DFT results

1. YAsTe [P4/nmm, tetragonal], pressurized to 3 GPa: r2SCAN V/N 24 Å^3/atom